According to HSE06, trigonal B$_6$NP$_4$As [P3m1] (P = 10 GPa) has a theoretical smallest direct gap of 1.196 eV.

According to PBEsol, tetragonal zircon BiVO4 [I41/amd] (-2.4% biaxial strain in the (001) plane) has a theoretical smallest direct gap of 2.265 eV.

At the evGW0@r2SCAN level, monoclinic ordered Sn$_{1.5}$Si$_{1.5}$N$_4$ [C2] ([001] axis strained uniaxially by +1.5%) shows a theoretical smallest direct gap of 3.139 eV.

At the HSE06 level, tetragonal Sr$_3$TiSnO$_7$ [I4mm] shows a theoretical smallest direct gap of 3.863 eV and a harmonic mean of the directional hole effective masses of 1.411 m0.

According to HSE06, MgHg2STe2 [Cm] (at 1.5 GPa) has a theoretical smallest direct gap of 0.917 eV.

At the PBEsol+D3 level, rhombohedral BiAlO3 [R3c] (+1% biaxial strain in the (11-20) plane, other dimensions held) shows a theoretical smallest direct gap of 3.026 eV.

At the HSE06+D3 level, hexagonal WSe$_2$ (tungsten diselenide) [P$\bar{6}$m2] shows a theoretical smallest direct gap of 2.142 eV. Experiment gives WSe2 (2H, P63/mmc) a smallest direct gap of 1.73 eV.

According to r2SCAN+D3(BJ), hexagonal ordered In$_{0.25}$Al$_{0.75}$S [P6$_3$mc] has a theoretical smallest direct gap of 2.662 eV.

At the rev-vdW-DF2 level, trigonal SnY$_4$S$_7$ [P$\bar{3}$m1] shows a theoretical smallest direct gap of 1.524 eV.

According to evGW0@r2SCAN, Bi3GaS3Te3 [Pm] (+2.4% biaxial strain in the (001) plane, other dimensions held) has a theoretical smallest direct gap of 1.409 eV and a median of the optical transition energies of 3.693 eV.

According to HSE06, rhombohedral ordered Mg$_{0.8}$Zn$_{0.2}$S [R$\bar{3}$m] (cell parameters taken from Mg$_4$ZnSe$_5$) has a theoretical smallest direct gap of 2.942 eV and a median of the optical transition energies of 6.826 eV.

According to HSE06, HfGeN2O [Cc] (-1.5% biaxial strain in the (001) plane, other dimensions held) has a theoretical smallest direct gap of 4.944 eV, a strain energy per atom of 5.961 meV per atom and a direction-averaged in-plane stress σ$_{ip}$ (positive for tension) of -3.486 GPa.

At the HSE06 level, CsMg3ZnPAs2 [Pmm2] (-1.5% biaxial strain in the (010) plane) shows a theoretical smallest direct gap of 1.584 eV, a harmonic mean of the directional hole effective masses of 0.417 m0 and a median of the optical transition energies of 4.779 eV.

At the rev-vdW-DF2 level, cinnabar (mercury sulfide) (remark: doubtful: two programs disagree under rev-vdW-DF2) shows a theoretical smallest direct gap of 1.343 eV. When it is measured, the band gap is 2.0 eV (red form).

At the PBEsol level, monoclinic MgIn$_2$Se$_2$Te$_2$ [C2] shows a theoretical smallest direct gap of 0.982 eV.

At the HSE12s level, kesterite copper zinc silicon sulfide [I$\bar{4}$] shows a theoretical smallest direct gap of 3.294 eV, a VRH shear modulus G of 35.58 GPa, an isotropic Young's modulus in the Voigt–Reuss–Hill (VRH) scheme of 92.44 GPa, an elastic tensor component C$_{11}$ of 106.3 GPa, an elastic tensor component C$_{12}$ of 57.74 GPa and an elastic tensor component C$_{13}$ of 63.35 GPa. Experiment gives Cu2ZnSiS4 (wurtz-stannite, Pmn21) a smallest direct gap of 3.48 eV (single crystal, E parallel to c, extrapolated to 0 K, piezoreflectance).